Simulation summary

## interstitial Rh in amorphous GeSe2, q = +3, ensemble mean over amorphous models, lowest-energy site in each
r²SCAN results
remark: this method missed its lab check; a learned potential made the glass; the guest binds to a flaw of the glass in some cells
shortest Rh–X distance (X = any atom): 2.35 Å

## interstitial Rh in amorphous GeSe, q = +2, ensemble mean over amorphous models, lowest-energy site in each
r²SCAN results
remark: this method missed its lab check; a learned potential made the glass
shortest Rh–X distance (X = any atom): 2.37 Å

## interstitial Rh in amorphous Ge2As3Se5, q = 0, ensemble mean over amorphous models, lowest-energy site in each
r²SCAN results
remark: this method missed its lab check; a learned potential made the glass; charge or spin leaves the guest in some cells; the guest binds to a flaw of the glass in some cells
shortest Rh–X distance (X = any atom): 2.42 Å

## interstitial Rh in amorphous Y2Si2O7, q = -1, ensemble mean over amorphous models, lowest-energy site in each
r²SCAN results
remark: this method missed its lab check; a learned potential made the glass
shortest Rh–X distance (X = any atom): 2.05 Å

## interstitial Rh in amorphous Ta2O5, q = 0, ensemble mean over amorphous models, lowest-energy site in each
r²SCAN results
remark: this method missed its lab check; a learned potential made the glass
shortest Rh–X distance (X = any atom): 2.11 Å